Simulation summary

We ran HSE06@PBE on the point defect V_O⁰ (site 2 of 3) in monoclinic Ga1 Lu1 O3 [C2/m] (30-site supercell) and found that its computed maximum gap around the Fermi energy is 3.247 eV and its computed energy gap between occupied and unoccupied states is 3.247 eV.
We ran GGA-PBE on the point defect V_Te⁰ in a sheet of Hf1 S1 Te1 (+2% equibiaxial in-plane strain on a 36-atom cell, with the pure elements as reservoirs) and found that its energy of formation is 2.2 eV.
When C substituting for P in Ga3PAs2 [P3m1] (under +0.5% of biaxial strain in the (0001) plane ({111} on the underlying cubic axes), 1 in 4) is calculated with LDA (remark: doubtful: it includes the strain energy of another functional's geometry), the energy of substitution is 3.5 eV.
We ran GGA-PBEsol on the point defect Li_Zn (site 3 of 3) in trigonal Mg3 S5 Se1 Zn3 [P3m1] (1/9 substitution) and found that its energy of substitution is 0.4 eV.
When the (112̄0) face of trigonal As1 Ga3 P2 [P3m1] (7.9-Å-thick slab) is calculated with MACE-MPA-0 (machine-learned potential), the γ_surf is 0.7 J/m2.
When SrInCdSb2 [P3m1] is calculated with MACE-MPA-0 (machine-learned potential), the ΔEf is -0.5 eV/atom.
When the (001) face of rock-salt NbC (13.5-Å-thick slab) is calculated with GGA-PBE, the γ_surf is 1.4 J/m2. Experiment gives NbC (Fm-3m) a mean surface energy of 2.35 J/m².
When orthorhombic Ge1 Si4 Sn1 [Imm2] is calculated with r²SCAN, the harmonic average of the effective mass of holes over crystal directions is 0.177 m0.
When the (010) face of orthorhombic Si1 Sn1 [Imm2] (H-capped slab of thickness 3.7 Å) is calculated with r²SCAN, the IP is 5.1 eV.
We ran rev-vdW-DF2 on a two-dimensional crystal of 2H-MoTe₂ (N = 3 layers) and found that its cleavage energy is 0.4 J/m2.
When a two-dimensional crystal of trigonal S1 Se1 Zr1 [P3̄m1] (N = 4 layers) is calculated with PBE+D3(BJ), the electron affinity is 5.8 eV.
We ran GGA-PBE on the point defect Zr_Ti in orthorhombic Si1 Ti1 [Cmmm] (1/16 substitution) (remark: doubtful: it includes the strain energy of another functional's geometry) and found that its energy of substitution is 0.1 eV.
When rhombohedral Ga1 O3 Y1 [R32] is calculated with MACE-MPA-0+D3(BJ) (machine-learned potential), the c44 is 59.11 GPa, the maximum zone-centre vibrational frequency of the computational cell is 615.0 cm⁻¹, the νH is 0.333, the longitudinal sound velocity vl (polycrystalline) is 6.675 km s⁻¹, the transverse wave speed cT in a polycrystalline solid is 3.339 km s⁻¹ and the elastic-constant Debye temperature TD is 483.7 K.
We ran GGA-PBE on the point defect Bᵢ⁰ in tetragonal In1 Li2 Pb1 [P4/mmm] (32-site supercell) and found that its displacement d_max of the most displaced host atom is 0.540 Å.
When the point defect Si_As in trigonal Al1 As1 In1 P1 [P3m1] (1/9 substitution) is calculated with GGA-PBE, the computed maximum gap around the Fermi energy is 0.513 eV and the computed energy gap between occupied and unoccupied states is 0.000 eV.
When a two-dimensional crystal of CdCl2-type MgCl₂ (1L) is calculated with HSE06@PBE, the computed band gap Eg is 7.5 eV. Experiment gives bulk MgCl2 (R-3m) a band gap of 9.2 eV.
We ran r²SCAN+rVV10 on the (11-20) surface of Al2CO [P-6m2] (8.6 Å film) and found that its electron affinity is 2.7 eV.
When tetragonal C1 Hf3 N2 [I4/mmm] is calculated with PET-OMAD-S (machine-learned potential), the lowest zone-center optical phonon frequency (negative if imaginary) is 125.6 cm⁻¹.
When the (112̄0) face of rhombohedral Be4 Cd1 S3 Se2 [R3m] (5.4-Å-thick slab) is calculated with MACE-MPA-0 (machine-learned potential), the γ_surf is 0.3 J/m2.
We ran SevenNet-0 (machine-learned potential) on rhombohedral Bi1 O14 Sb3 Sn4 [R3̄m] and found that its compression modulus is 158 GPa.
When the point defect P_Te (site 1 of 5) in a sheet of Bi1 Sb3 Se1 Te5 (dopant: P, 20%) is calculated with r²SCAN+D4 (remark: doubtful), the work function is 5.2 eV.
We ran HSE06@PBE on the point defect Al_In⁰ (site 4 of 5) in trigonal Al1 As2 In5 P4 [P3m1] (36-site supercell) and found that its computed maximum gap around the Fermi energy is 1.318 eV and its computed energy gap between occupied and unoccupied states is 1.318 eV.
We ran PBE0@PBE on the point defect V_Si⁰ (site 2 of 2) in monoclinic Ge1 O8 Si3 [C2] (24-site supercell) (remark: doubtful) and found that its computed maximum gap around the Fermi energy is 2.783 eV.
We ran GGA-PBEsol on the (112̄0) face of hexagonal C2 Mo1 Ta1 [P6̄m2] (5.9-Å-thick slab) and found that its work function is 4.2 eV.